DFT results

With ωB97M-V/SMD//B3LYP-D4 with no outer waters, we obtain for [Sc(HO₂)₂(H₂O)₄]⁺ in aqueous solution (distorted dodecahedral, singlet, ligand bound by 2 O and 2 OH, protonated at coordinated O ×2; ligand, in any protonation state: peroxide) a q_IAO(Sc) of 1.38 e, a mean IAO group charge of a coordinated HO₂ unit of -0.52 e, a mean IAO charge of the aqua ligands of 0.16 e and a most positive H atomic charge (IAO) of 0.435 e.
Calculations on [Sc(HO₂)(OH)(H₂O)₄]⁺ in aqueous solution (distorted pentagonal bipyramidal, singlet, ligand bound by 1 O and 1 OH, protonated at coordinated O; ligand, in any protonation state: peroxide) with ωB97M-V/SMD//B3LYP-D4 with no outer waters yield a q_IAO(Sc) of 1.37 e, an IAO-derived net charge of bound HO₂ of -0.51 e, a mean IAO charge of the aqua ligands of 0.17 e, an OH ligand charge (IAO) of -0.53 e and a most positive H atomic charge (IAO) of 0.437 e.